Calculated properties

Formula & Symmetry & Theory & Result \\
\hline
InNi$_{5}$Se & #123 & r2SCAN meta-GGA & interband ε2 (0.5 eV) 66; interband ε2 (0.75 eV) 61; interband ε2 (1 eV) 63; interband ε2 (1.25 eV) 43; interband ε2 (1.5 eV) 29; interband ε2 (2 eV) 17 \\
Al$_{2}$Ga$_{8}$NiLa$_{3}$ & #47 & r2SCAN meta-GGA & interband ε2 (3 eV) 19; interband ε2 (5 eV) 8.3 \\
Pt$_{4}$NbMg$_{3}$ & #123 & r2SCAN meta-GGA & interband ε2 (3 eV) 13; interband ε2 (5 eV) 7.2 \\
Ba2Ge3 & Cmcm & r2SCAN meta-GGA & interband ε2 (3 eV) 13; interband ε2 (5 eV) 6.6 \\
Sn$_{4}$Mg$_{3}$Ca$_{2}$ & #64 & r2SCAN meta-GGA & interband ε2 (0.5 eV) 127; interband ε2 (0.75 eV) 71; interband ε2 (1 eV) 34; interband ε2 (1.25 eV) 17; interband ε2 (1.5 eV) 9.5; interband ε2 (2 eV) 11 \\
SrMgPd2In4 & Amm2 & r2SCAN meta-GGA & interband ε2 (3 eV) 12; interband ε2 (5 eV) 4.2 \\
Ir$_{2}$LaCa$_{3}$ & #12 & r2SCAN meta-GGA & interband ε2 (3 eV) 11; interband ε2 (5 eV) 5.3 \\
MoPt2 & Immm & r2SCAN meta-GGA & interband ε2 (3 eV) 31; interband ε2 (5 eV) 9.1 \\
Al$_{7}$Ga$_{6}$Y$_{4}$ & #229 & r2SCAN meta-GGA & interband ε2 (3 eV) 14; interband ε2 (5 eV) 6.8 \\
SnRu$_{2}$Sc & #123 & r2SCAN meta-GGA & interband ε2 (0.5 eV) 22; interband ε2 (0.75 eV) 9.6; interband ε2 (1 eV) 6.9; interband ε2 (1.25 eV) 8.3; interband ε2 (1.5 eV) 12; interband ε2 (2 eV) 18 \\
Ni6GaGe & Fm-3m & r2SCAN meta-GGA & interband ε2 (0.5 eV) 34; interband ε2 (0.75 eV) 63; interband ε2 (1 eV) 78; interband ε2 (1.25 eV) 67; interband ε2 (1.5 eV) 49; interband ε2 (2 eV) 27 \\
Ca2Rh4InSn3 & P-4m2 & r2SCAN meta-GGA & interband ε2 (3 eV) 7.6; interband ε2 (5 eV) 5.1 \\
Zn$_{4}$Au$_{3}$Ni$_{2}$ & #12 & r2SCAN meta-GGA & interband ε2 (3 eV) 13; interband ε2 (5 eV) 6.6 \\
Ir$_{5}$Nb & #65 & r2SCAN meta-GGA & interband ε2 (0.5 eV) 113; interband ε2 (0.75 eV) 89; interband ε2 (1 eV) 69; interband ε2 (1.25 eV) 50; interband ε2 (1.5 eV) 43; interband ε2 (2 eV) 40 \\
MnCo5Ga2 & I4/mmm & r2SCAN meta-GGA & interband ε2 (0.5 eV) 42; interband ε2 (0.75 eV) 31; interband ε2 (1 eV) 37; interband ε2 (1.25 eV) 35; interband ε2 (1.5 eV) 29; interband ε2 (2 eV) 20 \\
Sc$_{2}$O$_{2}$Te & #194 & r2SCAN meta-GGA & interband ε2 (3 eV) 6.0; interband ε2 (5 eV) 8.3 \\
ZnRu$_{2}$Si & #63 & r2SCAN meta-GGA & interband ε2 (0.5 eV) 44; interband ε2 (0.75 eV) 34; interband ε2 (1 eV) 26; interband ε2 (1.25 eV) 22; interband ε2 (1.5 eV) 26; interband ε2 (2 eV) 24 \\
Zr$_{5}$HfN$_{5}$ & #12 & r2SCAN meta-GGA & interband ε2 (0.5 eV) 62; interband ε2 (0.75 eV) 46; interband ε2 (1 eV) 34; interband ε2 (1.25 eV) 31; interband ε2 (1.5 eV) 30; interband ε2 (2 eV) 18 \\
Ga$_{3}$AuNb$_{2}$ & #194 & r2SCAN meta-GGA & interband ε2 (0.5 eV) 48; interband ε2 (0.75 eV) 46; interband ε2 (1 eV) 35; interband ε2 (1.25 eV) 31; interband ε2 (1.5 eV) 28; interband ε2 (2 eV) 25 \\
NiNdGe$_{2}$ & #63 & r2SCAN meta-GGA & interband ε2 (3 eV) 13; interband ε2 (5 eV) 11 \\
GaCuZrGe & #129 & r2SCAN meta-GGA & interband ε2 (3 eV) 16; interband ε2 (5 eV) 9.9 \\
PtNiTa$_{4}$ & #124 & r2SCAN meta-GGA & interband ε2 (3 eV) 17; interband ε2 (5 eV) 12 \\
RuNi$_{2}$La$_{4}$ & #122 & r2SCAN meta-GGA & interband ε2 (3 eV) 16; interband ε2 (5 eV) 5.8 \\
Zn$_{3}$Cu$_{3}$Pt$_{2}$ & #47 & r2SCAN meta-GGA & interband ε2 (3 eV) 10; interband ε2 (5 eV) 6.7 \\